Computed values

formula, system, method, result
the transition state for diffusion of H into the W(100) surface, "1.2 H atoms/nm², between its most stable site on the surface and that up to 2.15 Å deep", rev-vdW-DF2, lower frequency of the two H modes orthogonal to the reaction coordinate in a rigid host 1517 cm-1; higher frequency of the two H modes orthogonal to the reaction coordinate in a rigid host 1767 cm-1
H/Al3Ti(110) (Al-terminated surface), "7 H adatoms per cell (10.0 nm⁻²), the most weakly bound one in its preferred site while the rest remain adsorbed", rev-vdW-DF2, "vibrational wavenumber of H in the frozen host (lowest of its three modes) 496 cm-1; ν_mid(H) (middle of 3 modes, fixed host) 908 cm-1; highest of the three H normal-mode frequencies in a rigid host 1188 cm-1"